Re2AlGaSi2 (space group P4mm), 1 + 1 superlattice by BLYP (remark: doubtful) => directionally averaged hole effective mass (harmonic mean) 0.289 m_0
MgSnPAs (space group Cc) by r²SCAN => volume 26.2 Å3/atom
HfMn2Co2Zn (space group P-4m2), 2 + 2 superlattice by r²SCAN => magnetization M 1.38 μB/atom
SnTi₃ (space group Pm3̄m) by RPA@r²SCAN => formation enthalpy -0.32 eV/atom